Calculated properties

HSE06 run on HfZr3N4O2 in Amm2 finished: energy of mixing from Zr2N2O and Hf2N2O in the I4/mmm structure = 1.195 meV/atom
TPSSh run on Hf3ZrN4O2 in Amm2 (remark: doubtful: it includes the strain energy of another functional's geometry) finished: energy of mixing from Zr2N2O and Hf2N2O in the I4/mmm structure = 0.972 meV/atom